First-principles data

With r2SCAN+D3(BJ), we obtain for a sheet of WMo3Se4Te4 (space group Cm) (3 layers) a calculated smallest direct gap of 0.203 eV.

With HSE06 hybrid DFT, we obtain for Sr2Ca2Bi2S(100) surface (space group I4/mmm) (10.3 Å film) a calculated smallest direct gap of 1.057 eV.

Calculations on the (11-20) surface of RbCdInCl6 (space group P312) (13.3 Å film) with HSE06 hybrid DFT yield a calculated smallest direct gap of 4.666 eV.

Calculations on CaZnO2(001) surface (space group Pnma) (10.7 Å film) with HSE06 hybrid DFT yield a calculated smallest direct gap of 3.546 eV.

Calculations on MgCdHg2Te4(11-20) surface (space group R3m) (6.9 Å film) with HSE06 hybrid DFT yield a calculated smallest direct gap of 1.903 eV.

With SOGGA, we obtain for Tl2Cu2SnSe4(110) surface (space group Fmm2) (12.0 Å film) a calculated smallest direct gap of 0.629 eV.

Calculations on a thin (010)-oriented layer of copper indium disulfide (about 8 Å thick (on the ordered crystal's own axes), with O for the outermost S) with MGGAC yield a calculated smallest direct gap of 0.717 eV.

Calculations on a nanosheet of Mg2SeI2 (space group R-3m) (1 layer) with HSE12 yield a calculated smallest direct gap of 4.337 eV.

With HISS, we obtain for a nanosheet of ScSeCl (space group Pmmn) (1 layer) a calculated smallest direct gap of 2.975 eV and a hole mass (harmonic mean over directions) of 0.360 m_e.

With HSE12s, we obtain for Lu4Hf3O12 (space group P-1) a calculated smallest direct gap of 6.503 eV.

With HSEsol, we obtain for BaMgBiH(100) surface (space group P4/nmm) (9.4 Å film) a calculated smallest direct gap of 1.645 eV.

Calculations on HgZn4Te5(100) surface (space group Imm2) (8.7 Å film) with SG4 yield a calculated smallest direct gap of 1.473 eV.